ordered Hf0.5Zr0.5O2 (Pmmn) by HSE06@PBE -> computed bandgap energy 6.21 eV
Zr2GeSiO8 (I-4) by HSE06@PBE -> computed bandgap energy 6.20 eV